Simulation summary

an extra Co atom in amorphous SiO2 with one OH group to six Si, charge 0, mean over cells | DD-PBE0 on r²SCAN geometries (remark: not checked against measurements; the glass is a bond-switching model; a saddle is unconfirmed; a lower path may be missing) | barrier to migrate 10 Å from its lowest site 2.38 eV